Computed values

The reaction H(surface) + HBr(g) → Br(surface) + H2(g) on mixed H/Br-terminated Si(110), made from the one-H-per-top-Si-atom surface by replacing 7.2 H per nm² with Br (1.25 nm² cell) was studied in RPBE//r2SCAN+rVV10 (remark: r2SCAN+rVV10 missed its lab check on metals; a rebuilt layer, which a real surface needn't reach), where its integral reaction energy at this coverage, averaged from zero coverage equals -0.42 eV and its interval-averaged reaction energy (coverage from 4.8/nm² to the current coverage) equals -0.31 eV.